DFT results

Task: estimate the MACE-MPA-0 (machine-learned potential) result for Ga2Sb3N4As in Imm2 (remark: without LO-TO splitting).
Answer: highest optical phonon frequency at Γ 600 cm^-1

Task: estimate the MACE-MPA-0+D3(BJ) (machine-learned potential) result for ordered In0.25Ga0.75P0.25As0.75 in Pm ([010] axis strained uniaxially by -0.75%).
Answer: mean atomic volume 23.5 Å³ per atom

Q: What does DFT-PBEsol give for Li2Ag3F6 in C2/m (remark: doubtful: the average over energy may be far from the value at the Fermi level itself, and can even change the other way)?
A: The density of states N(E) averaged over approximately E_F ± 0.4 eV is 0.455 states/eV per atom.

Q: What does PET-OMat-S (machine-learned potential) give for Fe2CoPt2Cu3 in Pmm2?
A: The mean atomic volume is 12.9 Å³ per atom.